Simulation summary

* Cr₂AlC(0001)/Ti₈C₅(0001) stack: r2SCAN+rVV10 W_sep 5.55 J m⁻², shortest interatomic distance across the interface 1.90 Å, Φ(Cr₂AlC) − Φ(Ti₈C₅) -0.30 eV
* P63/mmc AuSn(10-11) on P4/nmm SrHBr(001): r2SCAN+rVV10 shortest interatomic distance across the interface 3.13 Å, interface dipole 0.07 eV
* Ru in place of Ni at the interface of NiSi(100) on Si(111), 1.3×10¹⁴ per cm²: hybrid DFT (HSE06) (remark: an idealized interface; the same calculation in r2SCAN failed its lab check) change in n-type Schottky barrier height (doped − undoped) 0.12 eV
* VZn₃/Si(001) Schottky junction: DFT (r2SCAN) interfacial energy 1.05 J m⁻²